DFT results

* PPd [P6_3/mmc]: r²SCAN mean atomic volume 15.7 Å³ per atom